Simulation summary

[DFT (PBEsol)] Ca2RhPt3 (R-3m), neutral vacant Rh site (Va_{Rh}), 24-atom supercell, referenced to the pure elements: formation energy = 1.52 eV
[DFT (PBEsol)] RuPt5Pd4 (P4/mmm), (101) surface, 10.8 Å film: electron work function = 5.11 eV
[OFR2] D1a WNi4: density of states within about 0.2 eV of the Fermi energy = 0.927 states/eV per atom
[r2SCAN meta-GGA] Cs2NaBiCl6 (Fm-3m), Se substituting for Cl, 1 in 18: total spin moment per cell = 1 μ_B, maximum site-projected spin moment = 0.692 μ_B
[DFT (PBEsol)] 2H-CuAlO2 (P63/mmc), substitutional Ag impurity at the Al site (Ag_{Al}), 1-in-8 replacement (remark: doubtful): total spin moment per cell = 0.120 μ_B, maximum site-projected spin moment = 0.038 μ_B
[HSE06 hybrid DFT] Sc3Au2Ga4 (C2/m), (001) surface, 7.3 Å film: theoretical E_gap = 0.00 eV
[r2SCAN meta-GGA] Y4RuCu3 (P4/mmm), (110) surface, 4.8 Å film: density of states within about 0.2 eV of the Fermi energy = 0.807 states/eV per atom
[HSE06 hybrid DFT] KBiO2 (C2/c), (100) surface, 9.6 Å film: ionisation energy = 5.85 eV
[AM05] Mg3RuZn8 (P3m1), neutral vacant Zn site (Va_{Zn}) (site 1 of 4), 36-atom supercell, referenced to the pure elements (remark: doubtful: it includes the strain energy of another functional's geometry): formation energy = 0.93 eV
[DFT (PBEsol)] MgSc4Ag, film, in (101) orientation,, film thickness ~13 Å: lattice parameter along the a axis = 3.241 Å, lattice constant b = 13.07 Å, mean NN distance = 3.021 Å, thickness d from the bottommost to the topmost atom = 11.23 Å
[DFT (PBEsol)] LaZnGa3, film, in (100) orientation,, t ≈ 9 Å, outermost Ga atoms replaced with Al: electron work function = 4.08 eV
[DFT (PBEsol)] In2AlPSb2 (I-4m2), substitutional Pb impurity at the Al site (Pb_{Al}), 1-in-5 replacement: theoretical E_LUMO − E_HOMO = 0.000 eV
[WC] V3Ru (Cmcm), (001) surface, 8.4 Å film: electron work function = 4.38 eV
[PET-OMat-S (machine-learned potential)] MgCe6Sn (P4/mmm): heat of formation = -0.14 eV per atom
[HSE06 hybrid DFT] AgAs2 (P21/c), (110) surface, 11.9 Å film: electron work function = 5.15 eV
[DFT (PBEsol)] AgZnTe2 (1 1 0) surface (I-42d), film thickness 4.4 Å: electron work function = 5.55 eV
[DFT (PBEsol)] AuBi (10-10) surface (P63/mmc), film thickness 15.9 Å: surface energy per unit area = 0.59 J/m^2
[r2SCAN meta-GGA] Sc9Bi3CN2 (P-3m1): heat of formation = -1.03 eV per atom
[r2SCAN meta-GGA] Ba2TiS3Se (0 1 0) surface (Immm), film thickness 9.8 Å: mean NN distance = 2.624 Å, slab thickness between the outermost nuclei = 8.393 Å, minimum interatomic distance = 2.377 Å
[HSE06 hybrid DFT] RhPtPd4 (0 0 1) surface (C2/m), film thickness 4.2 Å (remark: doubtful: it includes the strain energy of another functional's geometry): surface energy per unit area = 1.58 J/m^2
[r2SCAN meta-GGA] GdScGe (1 0 0) surface (I4/mmm), film thickness 4.2 Å: net spin moment = 2.67 μB per atom
[rVV10] Bi2Te3-type In2Te3 (R-3m), substitutional Ti impurity at the In site (Ti_{In}), 1-in-14 replacement: substitution energy E_sub = -0.87 eV
[HSE12s] Ir2Ni5Ga (1 1 0) surface (Fmmm), film thickness 4.2 Å: theoretical E_gap = 0.00 eV
[r2SCAN meta-GGA] La3Al5SnO14 (P321): volume = 12.7 Å3/atom
[DFT (PBEsol)] La2Ni3Ge (11-20) surface (P-6m2), film thickness 4.1 Å: surface energy per unit area = 1.39 J/m^2
[r2SCAN meta-GGA] Rb2PdN2O4Cl2 (Cmce), neutral interstitial Cu (Cu_{i}), 44-atom host supercell (remark: doubtful): total spin moment per cell = 1 μ_B, maximum site-projected spin moment = 0.270 μ_B
[r2SCAN meta-GGA] Nb2AgF12 (P-1), 2D sheet, number of layers: 2: electron work function = 8.65 eV
[HSE06 hybrid DFT] Cs2Pb2STe2 (0 1 0) surface (C2/m), film thickness 7.9 Å: ionisation energy = 4.35 eV
[HSE12] Co2P2O7 (C2/m): maximum site-projected spin moment = 2.750 μ_B
[DFT (PBEsol)] Ni3Ge, film, in (100) orientation,, t ≈ 9 Å, outermost Ni atoms replaced with Cu: electron work function = 4.84 eV
[DFT (PBEsol)] ordered Zr0.75Ti0.25N (P-1), substitutional P impurity at the N site (P_{N}) (next to 1 Ti and 5 Zr), 1-in-16 replacement: density of states within about 0.4 eV of the Fermi energy = 0.382 states/eV per atom
[optPBE-vdW] Sc6SiTe5 (C2/m) (remark: doubtful: it includes the strain energy of another functional's geometry): heat of formation = -1.14 eV per atom